crystal	case	method	remark	result
cluster of 2 Mg atoms on the 2×1-reconstructed Si(100) surface with one H adsorbed on each dimer atom	most stable cluster geometry obtained, surface reaction not included	r²SCAN+rVV10	this method missed its lab check; the intact adatom is only metastable	binding energy per atom against isolated adatoms (positive if bound) 0.17 eV; energy to detach one atom as an isolated adatom 0.34 eV
the aqueous oxidation of the Si-Si bond of Si(OH)3-Si(OH)3 (a cluster model of silicon) by HO2⁻	3 further explicit waters, etchant at 1 mol/L, multistep oxidation	ωB97M-V/C-PCM//B3LYP-D4	this method missed its lab check	Gibbs energy of the reactant complex relative to the separated reactants (25 °C) -21.5 kJ/mol; Gibbs energy of the first transition state relative to the separated reactants (Si-O forms and H transfer, 25 °C) -2.7 kJ/mol; Gibbs energy of the intermediate relative to the separated reactants (with the bond whole, 25 °C) -16.4 kJ/mol; Gibbs energy of the second transition state relative to the separated reactants (Si-O forms, Si-Si breaks, O-O breaks and 2 H transfers, 25 °C) 1.4 kJ/mol; Gibbs energy of the product complex relative to the separated reactants (25 °C) -633.2 kJ/mol